Simulation summary

With r²SCAN+rVV10, we obtain for AuSbBr$_4$ (space group C2/c) a nearest neighbours (Au–Br) of 2.40 Å and a nearest neighbours (Sb–Br) of 2.82 Å. Calculations on Y3InTe (space group P21/m) with r²SCAN+rVV10 yield a nearest neighbours (Y–In) of 3.07 Å and a nearest neighbours (Y–Te) of 3.10 Å. Calculations on Zn$_2$Rh$_4$HfMg (space group P4/mmm) with DFT-r2SCAN yield a nearest neighbours (Mg–Rh) of 2.65 Å, a nearest neighbours (Rh–Zn) of 2.65 Å and a nearest neighbours (Hf–Rh) of 2.68 Å. With DFT-r2SCAN, we obtain for GaIn$_2$Au$_2$ (space group P2$_1$/m) a nearest neighbours (Au–Ga) of 2.66 Å and a nearest neighbours (Au–In) of 2.71 Å. With DFT-r2SCAN, we obtain for Pd$_2$CoLa$_8$ (space group C2/m) a nearest neighbours (La–Co) of 2.65 Å and a nearest neighbours (La–Pd) of 3.01 Å. Calculations on Nb$_4$Bi$_5$AgO$_{18}$ (space group Cm) with DFT-r2SCAN yield a nearest neighbours (Nb–O) of 1.85 Å, a nearest neighbours (Bi–O) of 2.18 Å and a nearest neighbours (Ag–O) of 2.45 Å. With DFT-r2SCAN, we obtain for TiHf$_5$N$_5$ (space group C2/m) a nearest neighbours (Hf–N) of 2.17 Å and a nearest neighbours (Ti–N) of 2.19 Å. With DFT-r2SCAN, we obtain for Al$_8$Ir$_4$V$_3$ (space group Pm-3m) a nearest neighbours (Ir–Al) of 2.58 Å and a nearest neighbours (V–Al) of 2.63 Å. Calculations on C$_3$H$_9$N$_3$O$_3$ (space group P-1) with r²SCAN+rVV10 yield a nearest neighbours (H–N) of 1.02 Å, a nearest neighbours (C–H) of 1.09 Å, a nearest neighbours (O–N) of 1.24 Å and a nearest neighbours (C–N) of 1.32 Å. Calculations on osmium oxypentafluoride (space group Pna2$_1$) with r²SCAN+rVV10 yield a nearest neighbours (Os–O) of 1.66 Å and a nearest neighbours (Os–F) of 1.85 Å. With DFT-r2SCAN, we obtain for In$_4$NiSc$_5$ (space group P4/mmm) a nearest neighbours (Sc–Ni) of 2.73 Å and a nearest neighbours (Sc–In) of 3.12 Å. Calculations on RbHg2Br5 (space group P21/m) with r²SCAN+rVV10 yield a nearest neighbours (Hg–Br) of 2.46 Å and a nearest neighbours (Rb–Br) of 3.56 Å. Calculations on Sn$_2$PdLa$_6$ (space group P-62m) with DFT-r2SCAN yield a nearest neighbours (La–Pd) of 3.07 Å and a nearest neighbours (La–Sn) of 3.37 Å. Calculations on BaIr3Ge2 (space group P6/mmm) with DFT-r2SCAN yield a nearest neighbours (Ir–Ge) of 2.52 Å and a nearest neighbours (Ba–Ge) of 3.37 Å. Calculations on Pa$_2$TeO$_8$ (space group C2/m) with DFT-r2SCAN yield a nearest neighbours (Te–O) of 1.88 Å and a nearest neighbours (Pa–O) of 2.09 Å. With DFT-r2SCAN, we obtain for ZnRh$_2$Co (space group Fm-3m) a nearest neighbours (Co–Rh) of 2.58 Å and a nearest neighbours (Rh–Zn) of 2.58 Å.